r2SCAN+rVV10 predicts that the reaction O-H* + butanal → O-(butanal·H)* on amorphous SiO2 with 4.1 OH per nm² (1.45 nm² cell) (remark: one patch of a glass that a learned potential made; the slab has a lower form) has a dTS(H–O) of the bond formed in the reaction of 1.02 angstrom, a dTS(C–O) of the bond formed in the reaction of 2.07 angstrom, a dTS(O–H) of the bond cleaved in the reaction of 1.63 angstrom, a lower bound on the imaginary frequency along the reaction coordinate at the transition state of 307 cm-1 and a ZPE(TS) − ZPE(separated reactants) of 0.01 eV.